compound, space group, system, theory, result
(10-10)-oriented hexagonal PrPt5 surface, No. 191, -, "learned potential, on a structure that it relaxed and DFT didn't", "ΔE_ads of H* (MLFF energy, MLFF-optimised geometry) -0.95 eV; MLIP adsorption energy of CH3 (MLIP-relaxed structure) -0.19 eV; ΔE_H* − ΔE_CH3* (ML potential, structure optimized with the same potential) -0.76 eV"
trigonal TiBrCl, No. 164, spin polarisation off, HSE06+D3, computed band gap Eg 1.1 eV
cubic CdBe15S16, No. 217, -, r2SCAN, computed band gap Eg 3.6 eV
cubic Ba2BiMgO6, No. 225, -, r2SCAN, total magnetic moment per atom 0.1 μ_B/atom